Calculated properties

r2SCAN+rVV10 gives the etch step (*Ge)3Ge(OCH3) + HF(g) → (*Ge)2GeF(OCH3) + *GeH (HF breaking the Ge-Ge back bond) on Ge(111) whose top-layer Ge atoms each carry one H (simulation cell with a 1.25 nm² cross-section parallel to the surface) a product-state length of the new Ge-F bond of 1.77 Å and a product-state length of the new Ge-H bond of 1.54 Å.